Computed values

Compound, Symmetry, System, Method, Remark, Substitution energy [eV]
zinc-blende InSb, F-43m, "Si substituting for In, 1 in 16", MACE-MPA-0+D3(BJ) (machine-learned potential), -, 0.87
Hg3S2Te, C2, "Br substituting for S, 1 in 8", r2SCAN+D4, doubtful: it includes the strain energy of another functional's geometry, 0.37
InGa3S4, "P3m1, No. 156", "Cl-for-S substitution (Cl_S) (site 3 of 4), 1 in 16", r2SCAN+D3(BJ), -, 0.64
SiGe3, "P-4m2, No. 115", "As-for-Si substitution (As_Si), 1 in 8", MACE-MPA-0 (machine-learned potential), -, 0.05
SrCu4As2, "R-3m, No. 166", "Se-for-As substitution (Se_As), 1 in 8", r2SCAN+D3(BJ), -, -0.07
In2CO, "P3m1, No. 156", "H-for-O substitution (H_O), 1 in 9", MACE-MPA-0 (machine-learned potential), -, 3.51
Sn3Si3N8, "P-6, No. 174", "C-for-N substitution (C_N) (next to 3 Si), 1 in 16", MACE-MPA-0 (machine-learned potential), -, 2.65
Ge3Si5, "R3m, No. 160", "Ga-for-Ge substitution (Ga_Ge) (site 3 of 3), 1 in 12", PET-OMAD-S (machine-learned potential), -, 0.20
IrCo3Si4, "R3, No. 146", "Fe-for-Ir substitution (Fe_Ir), 1 in 4", DFT-r2SCAN, -, 0.66
NiAs-type ScTe, -, "Ti-for-Sc substitution (Ti_Sc), under +1% of biaxial strain in the (0001) plane, 1 in 18", DFT-r2SCAN, doubtful: it includes the strain energy of another functional's geometry, 1.12
Cd3Zn3S4Se2, P3m1, "Bi substituting for Cd (site 2 of 3), 1 in 9", DFT-PBEsol, doubtful, 2.13
GaAlO3, R3c, "In substituting for Ga, 1 in 8", PET-OMat-S (machine-learned potential), -, 1.23
BeZn3S4, P3m1, "Cl substituting for S (site 2 of 4), 1 in 16", PET-MAD-S 1.6 (machine-learned potential), "doubtful: the cell, or its vacuum, may be too small for this result", 0.75
C, "I41/amd, No. 141", "substitutional Ga impurity (Ga_C), under -1% of biaxial strain in the (001) plane, 1 in 32", PET-OMat-S (machine-learned potential), -, 8.48
Mo2S2SeTe, "P3m1, No. 156", "Sb-for-Mo substitution (Sb_Mo) (site 4 of 4), 1 in 12", r2SCAN+rVV10, -, 4.15
wurtzite CdS, P63mc, "Ga substituting for Cd, 1 in 18", r2SCAN+rVV10, doubtful: it includes the strain energy of another functional's geometry, 1.06
Mo4S5Se3, "P3m1, No. 156", "P-for-S substitution (P_S) (site 5 of 5), 1 in 15", PBE+D3(BJ), -, 1.54
ilmenite NaBiO3, "R-3, No. 148", "Mg-for-Na substitution (Mg_Na), 1 in 6", optB88-vdW, -, -2.54
HCdOCl, "P63mc, No. 186", "S-for-Cl substitution (S_Cl), 1 in 8", MS2, doubtful: it includes the strain energy of another functional's geometry, 2.77
SnSiGe2, R3m, "Ga substituting for Sn, 1 in 7", DFT-r2SCAN, doubtful: it includes the strain energy of another functional's geometry, -0.24
Hf3SSe5, "P3m1, No. 156", "Ti-for-Hf substitution (Ti_Hf) (site 1 of 3), 1 in 12", DFT-r2SCAN, doubtful: it includes the strain energy of another functional's geometry, 1.12
beta-Si3N4, -, "C-for-N substitution (C_N) (site 1 of 2), 1 in 24", DFT-PBE, doubtful: it includes the strain energy of another functional's geometry, 3.21
CdZnIn4O8, "I-4m2, No. 119", "H-for-O substitution (H_O) (next to 3 In and 1 Zn), 1 in 16", PBEsol+D3(BJ), doubtful: it includes the strain energy of another functional's geometry, 4.24
InAl3N4, "P3m1, No. 156", "Ge-for-Al substitution (Ge_Al) (site 1 of 3), 1 in 12", DFT (LDA), doubtful: it includes the strain energy of another functional's geometry, 3.51
RuAl, P4/mmm, "In substituting for Al, under -2.4% of biaxial strain in the (001) plane, 1 in 16", DFT-PBE, doubtful: it includes the strain energy of another functional's geometry, 2.53
Ti2SiGe, Pmmm, "As substituting for Si, 1 in 8", PET-OMat-S (machine-learned potential), -, -0.28
ZnAl6, "R-3m, No. 166", "Ga-for-Al substitution (Ga_Al) (site 1 of 3), 1 in 24", DFT-PBE, -, 0.12
SiGe, P1, "Al substituting for Si (site 5 of 5), 1 in 15", DFT-r2SCAN, "doubtful: the k-mesh, or the interpolation on it, may be too coarse", 0.29
ScInN2, "R-3m, No. 166", "Al-for-Sc substitution (Al_Sc), 1 in 7", DFT-PBEsol, doubtful: it includes the strain energy of another functional's geometry, 2.25
Cd2SeTe, "R3m, No. 160", "I-for-Se substitution (I_Se), 1 in 7", DFT-r2SCAN, doubtful: it includes the strain energy of another functional's geometry, 1.02
NbWSe3Te, "Pm, No. 6", "Sb-for-Te substitution (Sb_Te) (next to 3 W), 1 in 4", rev-vdW-DF2, doubtful: it includes the strain energy of another functional's geometry, 1.44
6H-SiC, P63mc, "B substituting for C (site 2 of 3), 1 in 24", WC, doubtful: it includes the strain energy of another functional's geometry, 2.10